DFT results

Task: estimate the PBEsol result for InGa2AlP4 (Cm).
Answer: calculated largest gap near EF 1.076 eV and calculated E_LUMO − E_HOMO 1.076 eV